Within PET-MAD-S 1.6 (machine-learned potential), Hf3TiAl2C2 [P-3m1] (P-3m1 order with 17% unlike pairs) is found to have an isotropic aggregate VS of 3.604 km/s and an elastic Debye temperature θD of 470.9 K.
Within PBE, face-centered cubic copper is found to have an isotropic aggregate VS of 2.452 km/s and an elastic Debye temperature θD of 359.0 K. Experiment gives it a transverse speed of sound of 2.26 km/s (293 K, isotropic solid) and a Debye temperature of 344 K (fcc).
bcc niobium was studied in PBE (remark: doubtful), where its isotropic aggregate VS equals 1.917 km/s and its elastic Debye temperature θD equals 246.5 K. As measured, it has a transverse speed of sound of 2.1 km/s (polycrystal, 293 K) and a Debye temperature of 277 K (from elastic constants, T to 0 K).
Within PBEsol, ordered In0.2Ga0.8N [I-4] is found to have an isotropic aggregate VS of 3.808 km/s and an elastic Debye temperature θD of 550.1 K.
Within PBEsol, MgZrTa2O8 [P2] is found to have an isotropic aggregate VS of 3.095 km/s and an elastic Debye temperature θD of 456.0 K.
Within r2SCAN, ordered AlAs0.5Sb0.5 [P-4m2] is found to have an isotropic aggregate VS of 3.079 km/s and an elastic Debye temperature θD of 343.5 K.
Within r2SCAN, ordered Si0.5Ge0.5 [Imm2] is found to have an isotropic aggregate VS of 3.986 km/s and an elastic Debye temperature θD of 472.2 K.
Within PBE, TiCuAl [P3m1] (remark: doubtful) is found to have an isotropic aggregate VS of 2.819 km/s and an elastic Debye temperature θD of 381.6 K.